DFT results

[HSE06-D3(BJ)//r2SCAN+rVV10] F-covered monoclinic ZrO2(-111), 18.0 F atoms/nm², reaction ZrBr3* + F* + HBr(g) → ZrBr4* + HF(g) at a top Zr atom (originally bonded to 6 F; already out on the surface, 6.4 Å from its lattice site), surface: rebuilt, cell area: 1.33 nm² (remark: not checked against measurements; a state may be metastable; the surface has many rebuilt forms, and lower ones may exist; the surface is metastable, as it has a lower form): ΔE_uptake of the ligand = 0.30 eV